First-principles data

Cd2Zn3S2Se3 (space group R3m), +2% biaxial strain in the (11-20) plane, other dimensions held | Stillinger-Weber (force field) | energy relative to the unstrained cell 9.127 meV/atom | mean in-plane stress, positive in tension 3.050 GPa
SnMo₂S₅Se (space group Cm, No. 8), -3% equibiaxial strain in (001) | rVV10 (remark: doubtful) | energy relative to the unstrained cell 12.24 meV/atom
zinc metagermanate (space group Amm2, No. 38), +1% strain applied along the [010] axis | DFT-LDA | energy relative to the unstrained cell 0.904 meV/atom | uniaxial stress, positive in tension 2.129 GPa
BaHBrCl (space group Pm, No. 6), +1% (001) biaxial strain, out-of-plane dimension fixed | r²SCAN+D4 | energy relative to the unstrained cell 1.140 meV/atom | mean in-plane stress, positive in tension 0.671 GPa